a slab model of the monoclinic HfO₂ (010) surface (P21/c, free-standing, 6 cation layers) (per face and per 26 Å² cell: 1 O exchanged, each for 2 F) was studied in one-shot HSE06 on r²SCAN+rVV10 orbitals and geometries (remark: this method missed its lab check; the k-mesh can miss a band edge), where its ionization energy from the bulk VBM averaged over both surfaces equals 9.05 eV.

a freestanding ZrO₂ membrane with (111) faces and 5 cation layers, derived from the polar oIII polymorph (Pca2_1) (1 adsorbed H₂O per face in a 46 Å² cell, negative face given 1 H⁺ taken from the positive face, polar direction c) was studied in r²SCAN+rVV10 (remark: the same calculation in HSE06 missed its lab check; sensitive to the arrangement of H; the k-mesh can miss a band edge), where its ionization energy from the bulk VBM at the positive polar surface equals 6.85 eV and its ionization energy (IE) from the bulk VBM at the face with negative polarization charge equals 6.83 eV.

Within HSE06 on r²SCAN+rVV10 geometries, a slab model of the monoclinic Hf₀.₅Zr₀.₅O₂ (010) surface (P21/c, free-standing, 6 cation layers) (Hf/Zr alternating plane by plane, 1×2 in-plane cell, unpassivated) (remark: this method missed its lab check; the k-mesh can miss a band edge) is found to have an ionization energy from the bulk VBM averaged over both surfaces of 8.91 eV.

a free-standing TiO₂(001) thin film (rutile, P42/mnm, 9 cation layers) (bare surfaces) was studied in one-shot HSE06 on r²SCAN+rVV10 orbitals and geometries (remark: this method missed its lab check; the k-mesh can miss a band edge), where its ionization energy from the bulk VBM averaged over both surfaces equals 6.55 eV.